Ir3 cluster adsorbed on clean RuAl(110), lowest total energy among the structures sampled, no cluster-surface reaction by r2SCAN+rVV10 (remark: this method missed its lab check; the program warned about an electronic state; the slab's magnetism may be an artefact) → per-atom dissociation energy of the supported cluster into isolated adatoms 0.48 eV, binding energy of one atom to the rest of the adsorbed cluster, relative to an isolated adatom (positive if bound) 0.59 eV, excess energy per atom relative to the bulk metal 1.04 eV, per-atom atomization energy of the supported cluster, to free atoms and the bare surface 6.54 eV
amorphous In-Ga-Zn-O (In:Ga:Zn = 4:1:1), O atom (bonded to 3 In and 1 Zn; 3.76 Å from the defect) at interstitial H (charge -1; as H on metal; nearest metals In at 1.9 Å, In at 2.1 Å, In at 2.9 Å, In at 3.0 Å and Zn at 3.4 Å) by r²SCAN (remark: not checked against measurements; a learned potential made the glass; usually not the lowest form at this charge; without the cell's charged background, about 0.2 eV higher per unit of positive charge; with the core hole its sign may differ) → ΔEB(O 1s, initial state) with respect to the pristine-film O average 0.13 eV, O 1s binding energy shift without final-state effects, relative to the same atom in the absence of the defect 0.05 eV
beta-Si3N4 (P63/m), interstitial O, charge -2, no free-carrier scattering, 1e20 defects/cm³, averaged over directions by PBEsol (partly with r2SCAN force constants) + T-matrix and Boltzmann transport (remark: the same calculation in r2SCAN missed its lab check on dopants that give free carriers; the defect's scattering is probably a little low; this method makes the pure crystal's conductivity far too high; a defect's relative effect may be much too large) → decrease in the lattice contribution to the thermal conductivity at room temperature 44 %
bare Si(100) in the p(2×2) buckled-dimer reconstruction, surface Si atom (bonded to 3 Si, and to O of the adsorbate; 0.5 Å below the adsorbate-free surface's top heavy atom) beside intact adsorbed MeOH, surface coverage 0.85 nm⁻² by HSE06 ΔSCF on r2SCAN+rVV10 geometries → Si 2p3/2 XPS binding energy referred to the vacuum level of the surface before adsorption and calibrated to a single measured peak 105.30 eV, ΔBE(Si 2p3/2) vs. the substrate peak 1.01 eV
T-phase (P42/nmc) HfO2 (001) film with 6 layers of metal ions and vacuum on both sides, Miller indices refer to a 3.6 × 3.6 × 5.2 Å cell, 1×2 supercell, clean surfaces by HSE06 on r2SCAN+rVV10 geometries (remark: not checked against measurements; it may have no barrier to the lower form; only metastable) → surface energy σ (mean of both faces) 1.33 J m-2, energy measured from that of the bulk P21/c monoclinic structure 507.4 meV per cation, magnitude of the vacuum-level offset between the two faces 0.00 eV
NiSi (nickel silicide) (Pnma), vacancy-assisted palladium migration, at a Si lattice site with a paired Si vacancy, cell axes ordered b < a < c by PBEsol on r2SCAN geometries (remark: the same calculation in r2SCAN missed its lab check; may not be converged with the cell's size; an upper bound) → activation energy for diffusion with a frozen-in vacancy concentration 1.27 eV
the 180° domain wall on (100) in polar orthorhombic (Pca21) Zr0.75Hf0.25O2, with the tetragonal pattern kept and the polar layers in register, cations ordered with one Hf in each 12-atom cell by GGA-PBEsol (remark: not checked against measurements) → domain-wall energy 203.2 mJ/m², areal energy barrier for the whole domain wall to move by one step, oxygen not leaving its cation tetrahedron 100.3 mJ/m², change of P across the DW, with O remaining inside its cation tetrahedron 108.9 μC cm⁻²
gaseous LaOBr, name: bromooxolanthanum by binary-encounter-Bethe (BEB) theory on Hartree-Fock orbitals with an ωB97M-V threshold (remark: not checked against measurements; Hartree-Fock's electronic state may differ from DFT's) → electron-impact TICS at 10 eV 0.151 Å², electron-impact TICS at 12 eV 1.25 Å², electron-impact TICS at 15 eV 3.32 Å², electron-impact TICS at 20 eV 5.91 Å², electron-impact TICS at 30 eV 8.83 Å², electron-impact TICS at 50 eV 11.2 Å²
gaseous SnHI, name: hydridoiodotin by CCSD(T)//ωB97X-D3(BJ) (remark: not checked against measurements; probably a little low, as the bonds to iodine come out too short) → EA_vert 1.40 eV, VDE (anion) 1.60 eV
reaction Ta(HN(CH3)2)(N(CH3)2)2(NH2)* → Ta(N(CH3)2)2(NH2)* + HN(CH3)2* on N-terminated ε-TaN(10-11) by harmonic transition-state theory on optB88-vdW//rev-vdW-DF2 (remark: the same calculation in rev-vdW-DF2 missed its lab check on barriers) → log10 kf(200 °C) in s⁻¹ 9.1, log10 kf(300 °C) in s⁻¹ 9.8, log10 kf(400 °C) in s⁻¹ 10.4, log10 of the site-normalized backward rate constant in s⁻¹ at unit coverages, 300 °C -2.6
RuO adsorbed on Ru(0001) precovered with 15.7 Si per nm², 1.02 nm² cell by RPBE//rev-vdW-DF2 (remark: the same calculation in rev-vdW-DF2 missed its lab check on clean surfaces; the layer is metastable) → formation energy relative to Ru(s), H2O(g) and H2(g) 0.05 eV, change in adsorbate binding energy from the clean surface (positive = weakened, negative = strengthened) -1.15 eV
(0001) face of 4H-SiC with every outermost silicon atom terminated by a single OH, etch step (*C)3Si(OH) + HF(g) → (*C)2SiF(OH) + *CH (HF breaking the Si-C back bond), lateral cell size: 0.98 nm² by HSE06-D3(BJ)//r2SCAN+rVV10 (remark: on the hexagonally stacked one of this polytype's two terraces) → calculated band gap of the thin slab before the reaction step, including surface states 3.38 eV, HOMO level of the slab before the etch step (E_vac = 0) -6.29 eV, slab LUMO energy vs. vacuum before the reaction step -2.91 eV, calculated gap between the highest occupied and lowest unoccupied levels of the thin slab at the TS, including surface states 3.35 eV, calculated HOMO–LUMO gap of the thin slab with the reaction products adsorbed, including surface states 3.33 eV
N-doped monoclinic HfO2 (P21/c) with N on 6.25% of anion sites and charge-compensating vacancies on 3.12% of O sites, Hf32O58N4 supercell, zero stress by r²SCAN (remark: not checked against measurements) → energy relative to the polar orthorhombic Pca2_1 phase -71.4 meV per formula unit
cyclo[CCH(O)CHCHCHCH](ads) + O(ads) → cyclo[CCH(O)CCHCHCH](ads) + OH(ads) on Mo(111) by r2SCAN+rVV10//rev-vdW-DF2 (remark: not checked against measurements) → ΔrE for separately adsorbed species 0.47 eV
adsorbate-free Rh (111) facet, Cl atom (bonded to 3 Rh of the surface) of the adsorbed product of the step TiCl4 → TiCl3* + Cl*, surface coverage 1.01 nm⁻² by r2SCAN on r2SCAN+rVV10 geometries (remark: the product may have lower forms) → Cl Bader charge (ground state) -0.40 e, net Bader charge of the core-ionized chlorine atom, core-hole charge included 0.00 e, adsorbate's uptake of Bader electrons in response to core ionisation (overstates the charge transfer) 0.66
the reaction CHNH* → CNH* + H* on Si-terminated PtSi(011) (axes b < a < c) by RPBE//rev-vdW-DF2 (remark: not checked against measurements) → ΔrE for separately adsorbed species 0.41 eV
single tantalum atom on the (110) face of tungsten, not reacted with the substrate by r2SCAN+rVV10 (remark: this method missed its lab check) → single-atom adsorption strength relative to the gas-phase atom (higher = more strongly bound) 7.39 eV
InP (space group F-43m) doped with 7.3×10²⁰ cm⁻³ S occupying 3.7% of the P sublattice, neutral dopants in a periodic supercell, lattice constants fixed at the undoped r2SCAN+rVV10 values, without SOC by LAK on r2SCAN geometries (remark: the same calculation in HSE06 missed its lab check; the sampled k-points may miss some valleys) → optical (conductivity) effective mass of electrons 0.309 mₑ, ωp (unscreened) 1.80 eV
amorphous WO3 with 4.1 OH per nm² (a model of tungsten's native oxide), reaction C2H5O* → C2H4O + H* at a full inhibitor layer of ethanol (bound by EtOH + OH* → C2H5O* + H2O; 3.4 per nm²), 1.46 nm² cell by transition-state theory on r2SCAN+rVV10 (remark: this method missed its lab check on layers' densities and losses; may be too low, as electrons probably enter the slab's coarsely sampled conduction band; one patch of a glass that a learned potential made; the loss may only thin the layer; with estimated vibrations) → log10 of the net turnover frequency in s⁻¹ at 150 °C, neglecting competing reactions -18.4, log10 of the net turnover frequency in s⁻¹ at 250 °C, neglecting competing reactions -11.6, log10 of the net turnover frequency in s⁻¹ at 350 °C, neglecting competing reactions -7.1, log10 of the net turnover frequency in s⁻¹ at 450 °C, neglecting competing reactions -3.9
gas-phase ion-pair formation e⁻ + BCl3(py) → BCl3⁻ + pyridine⁺ + e⁻, py: pyridine by B2GP-PLYP-D3(BJ)//ωB97X-D3(BJ) (remark: not checked against measurements) → thermodynamic threshold energy at 0 K 9.81 eV
alpha-Al2O3 (R-3c), Zn on Al's site next to interstitial H, charge 0, C1 symmetry, local vibrational mode: the highest of 3, mainly a stretch of O-H by HSE06 at r2SCAN's lattice (remark: rough, as the stretch pulls hard on its neighbours) → harmonic frequency 3282 cm⁻¹
wurtzite AlN with Mg on 8.33% of the cation sites and Zr on 8.33% of the cation sites, (0001) film at -3% biaxial strain, one quasi-random Al40Mg4Zr4N48 cell by r2SCAN+rVV10 (remark: not checked against measurements) → a 3.079 angstrom, unit-cell parameter c 5.111 angstrom
amorphous Al2O3 film on amorphous In3GaZn2O8, O atom (bonded to 2 Al at 1.79 to 1.80 Å, 1 Zn at 2.02 Å and 1 In at 2.41 Å; 3.2 Å from the defect's centre; 0.7 Å into the amorphous In3GaZn2O8 from the interface) at an O vacancy with added NH (charge +3; spin moment 1 μB; 1.0 Å into the amorphous In3GaZn2O8 from the interface) in a stack by PBEsol ΔSCF on HSE06 geometries (remark: atoms' shifts narrowly missed their lab check; one small model of the interface; the mean of any spin-split line; includes a wider rearrangement of the stack; atoms move off their sites) → core-level shift (CLS) of O 1s from its mean binding energy inside the pristine (defect-free) amorphous In3GaZn2O8 1.73 eV
amorphous In-Ga-Zn oxide (In:Ga:Zn = 3:1:2), O atom (bonded to 2 In, 1 Ga and 1 Zn; 3.81 Å from the defect) at interstitial H (charge +1; as a hydroxyl; nearest metals In at 2.4 Å, In at 2.6 Å, In at 2.8 Å, In at 2.9 Å and In at 3.4 Å) by r²SCAN (remark: such values missed their lab check; a learned potential made the glass) → ¹⁷O quadrupolar coupling constant C_Q 2.86 MHz, asymmetry parameter η of the electric field gradient tensor 0.81
CH3C(CH2)NC(CH3)N adsorbed on NiAl(110) exposing both Al and Ni atoms by rev-vdW-DF2 → adsorbate net charge from Bader charge analysis -1.40 e, work function change upon adsorption at one adsorbate per 0.94 nm² -0.90 eV, largest harmonic frequency of the adsorbed species 3142 cm⁻¹
elementary step CH3NCH* → CH2NCH* + H* on the Si-terminated (011) surface of IrSi (axes b < a < c) by rev-vdW-DF2 (remark: not checked against measurements) → ΔrE for separately adsorbed species 0.73 eV
the gas-phase dissociative ionization e⁻ + CF3CHFCF3 → i-C3F7⁺ + H + 2 e⁻, parent molecule: 1,1,1,2,3,3,3-heptafluoropropane by r2SCAN-D4//ωB97X-D3(BJ) → thermodynamic threshold energy at 0 K 14.10 eV
amorphous In-Zn oxide (In:Zn = 1:2) by DD-PBE0 (remark: a learned potential made the glass) → high-frequency relative permittivity (ε∞) 4.01
polar orthorhombic (space group No. 29) ZrO2 co-substituted with Y (6.25% of cation sites) and Ce (3.12% of cation sites) plus compensating O-site vacancies (1.56% of O sites), σ = 0, single SQS configuration, Zr29Y2CeO63 by r2SCAN+rVV10 → effective number of nearest neighbors of Y 6.8, mean bond distance of Y to its bonded neighbours 2.282 angstrom, effective number of nearest neighbors of Zr 6.6, mean bond distance of Zr to its bonded neighbours 2.144 angstrom, effective number of nearest neighbors of Ce 6.5, mean bond distance of Ce to its bonded neighbours 2.270 angstrom
free-standing (100) slab of polar orthorhombic (Pca21) ZrO2 with 2 cation layers, polar axis along c, 2 H2O adsorbed on each surface per 26 Å² cell by r2SCAN+rVV10 (remark: not checked against measurements) → percentage change from bulk in the separation of cation layers 1 and 2 (labelled from the surface inwards, mean of upper and lower faces) 1.9 %
low-density a-InGaZnO4 (ρ = 5.53 g/cm³), O atom (neighbours Ga at 1.83 Å (which has 4 O), Ga at 1.88 Å (4 O), Zn at 2.07 Å (5 O); 3.77 Å from the defect) at an O vacancy (charge 0; the missing O was bonded to 1 In, 2 Ga and 1 Zn; nearest metals Zn at 1.5 Å, Ga at 1.7 Å, Ga at 2.3 Å, In at 2.4 Å and Ga at 3.7 Å), 1 eV smearing, energy calibration from the experimental ZnO peak position by r2SCAN with a full core hole (remark: such values missed their lab check; a learned potential made the glass) → O K-edge onset energy (σ = 0.25 Mb) 532.16 eV, center of mass of the O K-edge XAS spectrum between 528 and 548 eV 538.36 eV, location of the 1st of 2 maxima in the O K-edge absorption cross-section 535.0 eV, O K-edge absorption peak energy (2nd of 2 peaks) 539.9 eV
MoP (P-6m2), Al migration by the vacancy mechanism, on Mo's site, paired with a vacancy of Mo by RPBE on r2SCAN geometries (remark: not checked against measurements; a structure wasn't relaxed in its final electronic state) → vacancy–solute binding energy, positive for attraction 0.23 eV